Calculated properties

DFT (PBEsol) gives tetragonal Mg4VO5 [I4/m] (remark: not the ground state) a volume of 9.4 Å³/atom.

rev-vdW-DF2 gives a sheet of orthorhombic AgHS [Aem2] (2 layers) a CBM depth below vacuum of 3.58 eV.

r²SCAN+D3(BJ) gives S replacing Cl (3-fold site) in triclinic NaAgCl6 [P-1] (1 in 24) a total spin moment per cell of 1 μ_B and a highest spin moment of any atom of 0.629 μ_B.

MACE-MPA-0 (machine-learned potential) gives triclinic Cu4Ge2Te5Se [P1] an E_f of -0.14 eV atom⁻¹.